[B3LYP-D4/C-PCM with no outer waters] aqueous [Co(H3SiO4)(H2O)5]⁺, octahedral, quartet, ligand bound by 1 O, protonated at O ×3; ligand, in any protonation state: silicate: bond distance R(Co–O) to the ligand = 2.004 Å, distance from Co to the nearest coordinated water oxygen = 2.142 Å, maximum Co–O(water) bond length = 2.166 Å
[HSE06 on r2SCAN geometries] In₂O₃ with an amorphous structure, O atom (bonded to 4 In; 3.69 Å from the defect) at interstitial H (charge +1; as a hydroxyl; nearest metals In at 2.5 Å, In at 2.5 Å, In at 2.7 Å, In at 2.8 Å and In at 2.9 Å) (remark: such values missed their lab check; a learned potential made the glass): ¹⁷O C_Q = 1.51 MHz
[BEEF-vdW on rescaled rev-vdW-DF2 geometries] diffusion of subsurface H toward the Si-terminated CoSi₂(111) surface, adsorbed hydrogen at 10.1 atoms per nm² (5 per cell), only the most loosely bound atom below the surface, moving from its most favorable site between 2.58 and 5.16 Å deep to the most favorable one at most 2.58 Å deep (remark: not checked against measurements; the thin clean slab is slightly more stable with its upper planes slid): overall classical barrier height (ZPE excluded) = 0.24 eV
[r2SCAN+rVV10//rev-vdW-DF2] H2 adsorbed on Ru(0001) precovered with 1.3 PhEt per nm², 1.59 nm² cell, PhEt: ethylbenzene (remark: the same calculation in rev-vdW-DF2 missed its lab check on clean surfaces): adsorption energy E_ads (negative = bound) = -0.66 eV
[rev-vdW-DF2//r2SCAN+rVV10] amorphous Al₂O₃ with 7.2 F/nm², reaction Al* + 3 F* + 2 Ga(NMe2)3(g) → Al vacancy + AlF(NMe2)2(g) + 2 GaF(NMe2)2(g) at a top Al atom (originally bonded to 2 O and 2 F), A = 1.11 nm² per surface cell (remark: r2SCAN+rVV10 missed its lab check on which materials etch; one patch of a glass that a learned potential made; the surface is metastable, as it has a lower form): total reaction energy per atom removed = 3.29 eV
[PBEsol] wurtzite AlN in P63mc, interstitial Mg, in the lowest form on its migration path (remark: a rival form or path lies close; not checked against measurements): trace of the relaxation volume tensor for q = +2, E_F at the VBM = 10.0 Å^3, V_rel (q = +2, E_F = CBM) = 23.2 Å^3
[rev-vdW-DF2] solid In(CH2tBu)2(acac) (CH2tBu has SMILES CC(C)(C)[CH2-]), P1̄ phase, molecular solid, 2 formula units in each primitive cell: mass density = 1.430 g/cm^3, wavenumber of the lowest-lying optical phonon at the Brillouin zone center = 32 1/cm
[RPBE//rev-vdW-DF2] the reaction SiH3Cl* → SiH3* + Cl* on Ni/Si-terminated NiSi(111) precovered with 2.6 Si per nm², 1.16 nm² cell (remark: not checked against measurements): energy of reaction with all species adsorbed separately = -0.77 eV